Simulation summary

Ti6In2O (Fm-3m) by PBEsol (remark: doubtful: the gap is so narrow that the bands may be crossed or inverted) => calculated smallest direct gap 0.116 eV
Ni3Cu (Pmm2) by HSEsol => density of states within about 0.2 eV of the Fermi level 0.339 states/eV per atom, spin polarisation near the Fermi level -31.15 %, largest spin moment on one atom 0.858 μB